First-principles data

1. SiO2: α-quartz with 1 O and 1 P added, and 1 Si removed, in charge state +1, structure 507d50: PBEsol energy relative to the starting structure -0.10 eV